Sr3V2H2O5 in Immm | r2SCAN | V 3d electron count per atom (filled states): 3.4 | band center ε_3d − E_VBM of occupied V states: -2.43 eV | O 2p electron count per atom (filled states): 5.2 | band center ε_2p − E_VBM of occupied O states: -3.94 eV | H 1s electron count per atom (filled states): 1.4 | band center ε_1s − E_VBM of occupied H states: -4.90 eV
SnSbAs2 in Cm | r²SCAN+rVV10 | unscreened free-electron (Drude) plasma energy: 7.41 eV | smallest principal Drude plasma energy ħω_p: 2.77 eV | first (lowest) plasmon energy: 16.54 eV | LSPR quality factor −ε′/ε″ (λ = 633 nm): 0.27 | solar-weighted absorptance of an optically thick sample: 27 % | visible light transmission (VLT) through a 10 nm film: 12 %